Simulation summary

## antipolar o-ZrO2 (001) film (Pbca, freestanding, 6 cation layers thick), 10.1 × 5.3 × 5.1 Å indexing cell, bare, 1 Zr replaced by Si per 53 Å² cell, dopants in the top cation layer
r2SCAN on r2SCAN+rVV10 geometries results
remark: the same calculation in r2SCAN+rVV10 missed its lab check
segregation energy, E(Si at this site) − E(Si at slab center): -2.333 eV per Si

## a free-standing (111) film of 6 cation layers cut from polar orthorhombic (Pca21) HfO2, polar axis c, 1×2 cell, with 2 × (OH⁻ added on the positive face and H⁺ added on the negative face), doped with 1 Si for Hf per 90 Å² cell, dopants in the outermost cation layer at the polarization's positive face
r2SCAN+rVV10 results
remark: this method missed its lab check
segregation energy, E(Si at this site) − E(Si at slab center): -1.678 eV per Si

## freestanding (110)-oriented rutile TiO2 (P42/mnm) film 6 cation layers thick, p(2×1), clean surfaces, 1 Si on Ti sites per 38 Å², dopants one cation layer below the surface
PBEsol on r2SCAN+rVV10 geometries results
remark: the same calculation in r2SCAN+rVV10 missed its lab check
segregation energy, E(Si at this site) − E(Si at slab center): -0.059 eV per Si